Formula, System, Functional, Ionization potential (IP) [eV]
rutile-type CaCl2, "(101) surface plane, 13.9 Å thick film", mBEEF, 7.8